Simulation summary

At the PBEsol level, InAl5N6 (space group Cm) (-1.2% (100) biaxial strain) (remark: doubtful) shows a directionally averaged hole effective mass (harmonic mean) of 0.956 m_e.
At the LDA level, ZnSnSi2O7 (space group C2) shows a directionally averaged hole effective mass (harmonic mean) of 1.918 m_e.
At the PW91 level, CaPbS2 (space group P4/mmm) shows a directionally averaged hole effective mass (harmonic mean) of 0.132 m_e.
At the r2SCAN level, InBAlN3 (space group P3m1) shows a directionally averaged hole effective mass (harmonic mean) of 0.634 m_e.
According to rVV10, AlB3N4 (space group Amm2) (at a pressure of 1.5 GPa) (remark: doubtful) has a directionally averaged hole effective mass (harmonic mean) of 1.347 m_e.
At the GFN1-xTB (tight binding) level, HfTi3O8 (space group Immm) (under uniaxial strain of +1.5% in the [010] direction) shows a directionally averaged hole effective mass (harmonic mean) of 0.810 m_e, an E_strained − E_unstrained of 1.641 meV per atom and a uniaxial stress (+ tensile, − compressive) of 3.560 GPa.
According to PBEsol, LiBiZr2Se6 (space group Pmm2) (at 2 GPa) (remark: doubtful: the gap is so narrow that the bands may be inverted) has a directionally averaged hole effective mass (harmonic mean) of 0.631 m_e.
At the PBEsol level, tetragonal BaO2 (space group I4/mmm) (uniaxial strain ∥ [110]: +3%, transverse dimensions constant) (remark: doubtful) shows a directionally averaged hole effective mass (harmonic mean) of 2.918 m_e and an E_strained − E_unstrained of 5.970 meV per atom.
According to PBEsol+D3, Ga3AlAs4 (space group I-42m) has a directionally averaged hole effective mass (harmonic mean) of 0.122 m_e.
At the PBEsol level, BaSnCl4 (space group R-3m) (remark: doubtful) shows a directionally averaged hole effective mass (harmonic mean) of 2.200 m_e.
At the PBE level, GeWO5 (space group I4mm) (remark: doubtful) shows a directionally averaged hole effective mass (harmonic mean) of 1.443 m_e.
At the AM05 level, perovskite RbMnF3 (space group Pm-3m) (+2% (001) biaxial strain) (remark: doubtful) shows a directionally averaged hole effective mass (harmonic mean) of 2.882 m_e.
At the PBE level, LuIn2GaO6 (space group R3) (remark: doubtful) shows a directionally averaged hole effective mass (harmonic mean) of 2.486 m_e.
At the r2SCAN level, ScBi2AlO6 (space group R3) (remark: doubtful) shows a directionally averaged hole effective mass (harmonic mean) of 1.075 m_e.
At the AM05 level, MgCdSn2O6 (space group R3) shows a directionally averaged hole effective mass (harmonic mean) of 2.315 m_e.
According to r2SCAN+rVV10, MgSnS2 (space group P4/nmm) has a directionally averaged hole effective mass (harmonic mean) of 1.173 m_e.
At the GFN1-xTB (tight binding) level, B6N5As (space group P-62m) shows a directionally averaged hole effective mass (harmonic mean) of 0.310 m_e, a Hill-averaged shear modulus G_H of 73.29 GPa, an E_Hill of 184.9 GPa, an elastic constant C11 of 756.8 GPa and an elastic constant C12 of 256.0 GPa.
At the PBE level, geikielite (MgTiO3) (space group R-3) (-1% uniaxial strain along [11-20]) (remark: doubtful) shows a directionally averaged hole effective mass (harmonic mean) of 2.411 m_e.
According to mBJ, Ga3AlIn2N6 (space group P31m) (-3% uniaxial strain along [1-100]) has a directionally averaged hole effective mass (harmonic mean) of 0.593 m_e.
According to r2SCAN+D3(BJ), Sn5MgO6 (space group P4mm) (+1.6% (001) biaxial strain) has a directionally averaged hole effective mass (harmonic mean) of 1.482 m_e, an E_strained − E_unstrained of 4.826 meV per atom and a mean in-plane normal stress in the tension-positive convention of 2.900 GPa.
According to PBE+D3, K4PbCS (space group R3m) (remark: doubtful) has a directionally averaged hole effective mass (harmonic mean) of 2.883 m_e.
At the PBEsol level, KO4Br (space group I41/a) shows a directionally averaged hole effective mass (harmonic mean) of 6.742 m_e.
At the TPSS level, GeSc2Te4 (space group Cccm) (remark: doubtful: the gap is so narrow that the bands may be inverted) shows a directionally averaged hole effective mass (harmonic mean) of 0.286 m_e.
According to PBEsol, SrInAlO4 (space group R3m) has a directionally averaged hole effective mass (harmonic mean) of 6.293 m_e.